DFT results

At the r2SCAN level, Ni3Pt12Al (P4/mmm) shows a density of states at the Fermi level with spin-orbit coupling of 1.23 per eV per atom and a binding energy per atom relative to free atoms (SOC included) of 5.16 eV atom⁻¹.